Formula; Case; Method; Remark; Result
amorphous SiO2 of low density; reaction Si-O + NH3 → Si-NH2 + H-O of one molecule with one Si-O bond, at one 1.63 Å bond picked as typical, with the attacked Si bonded to 4 O, and the leaving O to 2 Si at an angle of 136° to the bond; r²SCAN+rVV10; "this method missed its lab check on reaction energies; the glass is a bond-switching model"; energy of reaction from the separated gas molecule and glass, negative when energetically favored 0.86 eV
dissociation step O₂(a) → 2 O(a) over Rh(211) with a Cp ligand density of 1.7 nm⁻²; A = 1.78 nm²; rev-vdW-DF2; the search may have missed a lower arrangement of the layer; "O–O separation in the transition state of the bond undergoing scission 1.69 Å; imaginary frequency of the transition state (magnitude, rigid slab) 399 cm^-1; Bader charge on the adsorbate in the transition state (net) -0.91 e; zero-point energy contribution to the forward activation barrier -0.03 eV"
Pt self-adatom at a close-packed step on Pt(100); -; transition-state theory on r²SCAN+rVV10; "this method missed its lab check on barriers; the program warned about an electronic state"; "per-path rate constant for hopping along the foot of the step at 25 °C 2.1 s⁻¹; per-path rate constant for hopping along the foot of the step at 100 °C 580 s⁻¹; per-path rate constant for hopping along the foot of the step at 250 °C 360000 s⁻¹; per-path rate constant for hopping along the foot of the step at 400 °C 1.3e+07 s⁻¹"
reaction Al(N(CH3)2)3* → Al(N(CH3)2)2* + N(CH3)2* on Al-terminated θ-CuAl2(001) precovered with 1.1 iPr-amd per nm²; 1.83 nm² cell, iPr-amd: N,N'-diisopropylacetamidinate; harmonic transition-state theory on optB88-vdW//rev-vdW-DF2; "the same calculation in rev-vdW-DF2 missed its lab check on clean surfaces' barriers; the surface itself rearranges; may be too fast, as any rise to the separated fragments isn't counted"; "log10 of the rate constant of the forward reaction in s⁻¹ at 200 °C 2.7; log10 of the rate constant of the forward reaction in s⁻¹ at 300 °C 4.6; log10 of the rate constant of the forward reaction in s⁻¹ at 400 °C 6.0"
H/Si(001)-(2×1) (fully covered apart from the reacting sites); "band of the Si-Ge stretch of GeH3 bonded to Si (mixed with the motion of the slab's own bonds; one mode per cell) at the reacting site after the step Ge2H6(g) → GeH3* + GeH3* (at the two atoms of one dimer (bare Si and bare Ge)), simulation cell of 2.4 nm²"; DFT-PBEsol; "the product may have lower forms; less sure, as it couples to atoms that were held"; harmonic wavenumber 403 cm^-1
I adatom on Ru(0001) already carrying 6.9 CH₃ species/nm²; A = 1.02 nm²; RPBE//rev-vdW-DF2; the same calculation in rev-vdW-DF2 missed its lab check on clean surfaces; "binding energy to the surface (negative if bound) -2.25 eV; adsorption energy relative to that on the clean surface (positive = destabilized) 0.73 eV"
tetragonal-phase (P4mm) PbTiO₃ (001) capacitor with a SrO-ended SrRuO₃(001) lower electrode and an Ag(001) upper electrode, shorted; N = 17 cation planes, TiO₂ termination, cubic-perovskite SrRuO₃ and fcc Ag strained into registry with the film, abrupt monodomain model, P down obtained spontaneously from P up; PBEsol on r²SCAN+rVV10 geometries; "not checked against measurements; the top electrode is strained by up to 5.0%; sensitive to the k-mesh; carriers spilled into the film in r2SCAN+rVV10, so barriers and fields reflect a pinned band edge, not the interface"; out-of-plane electric field in the film (negative when opposite to the polarization) -3.3 MV/cm
gaseous HfCl2Br; name: bromodichlorohafnium; binary-encounter-Bethe (BEB) theory on G0W0 levels//ωB97X-D3(BJ); not checked against measurements; "⟨σ_ion v⟩ for Maxwellian electrons at kT_e = 2 eV 5.2e-16 m³/s; ⟨σ_ion v⟩ for Maxwellian electrons at kT_e = 3 eV 4e-15 m³/s; ⟨σ_ion v⟩ for Maxwellian electrons at kT_e = 5 eV 2.5e-14 m³/s; ⟨σ_ion v⟩ for Maxwellian electrons at kT_e = 10 eV 1.2e-13 m³/s"
rhombohedral LAO; germanium at an interstitial site (Geᵢ), lowest-energy structure on the migration pathway; DFT-HSE06; "rough, as the host's stress is far from linear; depends on the cell's size; a rival form or path lies close; not checked against measurements"; "lowest eigenvalue of the elastic dipole tensor in charge state 0 (positive for lattice expansion) 27.0 eV; middle principal value of the elastic dipole tensor P_ij at q = 0 (positive = expands the crystal) 32.5 eV; largest eigenvalue of the defect force-dipole tensor at charge 0 (positive when the defect expands the lattice) 41.5 eV"
otherwise unpassivated Ge(001)-(2×1); "reaction GaCH3* → Ga* + CH3* (decomposition of an adsorbed fragment; the group's CH3 moves to a surface Ge atom that is two bonds from its site) bridging the two atoms of one dimer (Ge and Ge), surface supercell of 2.56 nm²"; HSE06-D3(BJ)//r²SCAN+rVV10; "not checked against measurements; the initial surface has a lower form; the surface rearranged as it relaxed"; net energy change on reaction, ΔE -0.91 eV
hydroxylated α-Al2O3(0001), with 15.3 bridging OH per nm²; "band of the C-C stretch of CH bonded to two C (mixed with the bend of CH bonded to two C; the highest in wavenumber of 3 such; 2 modes per cell) at the reacting site after the step O-H* + SiPh(OMe)3 → O-SiPh(OMe)2* + MeOH, 1.4 nm² cell"; rev-vdW-DF2; "such values missed their lab check in r2SCAN+rVV10; the product may have lower forms"; harmonic freq. (intensity-weighted avg.) 1579 cm^-1
solid Yb(C11H24N3)(C5H5)2 (C11H24N3 has SMILES CC(C)[N-]C(=NC(C)(C)C)NC(C)C); Pbca molecular crystal, 8 f.u. per primitive cell; PBE0-D4//rev-vdW-DF2; the same calculation in rev-vdW-DF2 missed its lab check on differences between like compounds; "static-lattice sublimation energy 115.8 kJ mol⁻¹; sublimation enthalpy at 298 K from the static energy with a −2RT correction 110.8 kJ mol⁻¹; D4 dispersion contribution to the static sublimation energy 127.0 kJ mol⁻¹"